Within GGA-PBEsol, ordered Hf₀.₅Ti₀.₅Ir₂Zn (I4̄m2, #119) (+0.8% equibiaxial strain in (001)) is found to have a density of electronic states g(E) within roughly 0.4 eV on either side of the Fermi level of 0.402 states/eV per atom, a strain energy per atom of 0.685 meV/atom and an average in-plane normal stress (+ tensile, − compressive) of 0.443 GPa.
MnCsC₃N₃ (Fm3̄m, #225) was studied in LDA, where its density of electronic states g(E) within roughly 0.4 eV on either side of the Fermi level equals 0.245 states/eV per atom, its electron spin polarization in an energy window around E_F equals -80.28 % and its largest atomic spin magnetic moment equals 1.382 μ_B.
Within BLYP, Sn₃Ni₃Cu₄Ag₂ (P3m1, #156) is found to have a density of electronic states g(E) within roughly 0.4 eV on either side of the Fermi level of 0.398 states/eV per atom.
Within HSE, Al₂GaN₂As (P3m1, #156) (-0.75% equibiaxial strain in (101̄0)) is found to have a density of electronic states g(E) within roughly 0.4 eV on either side of the Fermi level of 0.075 states/eV per atom.
Within HSE12s, AgTl5 (I4/mcm) is found to have a density of electronic states g(E) within roughly 0.4 eV on either side of the Fermi level of 0.402 states/eV per atom.
Within AM05+SOC, neptunium trihydride (NpH₃) (P3̄m1, #164) is found to have a density of electronic states g(E) within roughly 0.4 eV on either side of the Fermi level of 1.055 states/eV per atom, a largest atomic spin magnetic moment of 3.090 μ_B and a maximum on-site orbital magnetic moment (absolute value) of 2.962 μ_B.
HfVO4 (P-421m) was studied in TPSS, where its density of electronic states g(E) within roughly 0.4 eV on either side of the Fermi level equals 0.348 states/eV per atom, its electron spin polarization in an energy window around E_F equals 99.74 % and its largest atomic spin magnetic moment equals 1.018 μ_B.
Within rVV10, PtTaHf₂S₈ (P3m1, #156) is found to have a density of electronic states g(E) within roughly 0.4 eV on either side of the Fermi level of 0.233 states/eV per atom, a Hill-averaged shear modulus G_H of 27.74 GPa, an E_VRH of 68.83 GPa, an elastic stiffness constant C11 of 147.5 GPa, an elastic stiffness constant C12 of 35.62 GPa and an elastic stiffness constant C13 of 15.36 GPa.